DFT results

formula; symmetry; functional; bulk modulus [GPa]
trigonal VMoC; P31m, no. 157; DFT-PBEsol; 292
tetragonal Hf2TiRh3; P4/mmm, no. 123; PET-OMat-S (machine-learned potential); 179
hexagonal Ta2Zr3VN6; P-6m2, no. 187; PET-OMat-S (machine-learned potential); 272
BeZn4SSe4; R3m; DFT-PBEsol; 70